First-principles data

compound & case & functional & remark & quadrupole coupling C_Q of ¹⁷O [MHz] & field-gradient asymmetry η \\
\hline
amorphous InGaZnO4 of low density (5.53 g/cm³) & O atom (bonded to 2 In and 1 Ga; 2.81 Å from the defect) at an O vacancy (charge +2; the missing O was bonded to 3 In and 1 Ga; nearest metals Ga at 2.1 Å, In at 2.3 Å, In at 2.6 Å, In at 2.6 Å and Ga at 3.3 Å) & r²SCAN & such values missed their lab check; a learned potential made the glass; includes a lasting rearrangement of the glass & 6.33 & 0.17 \\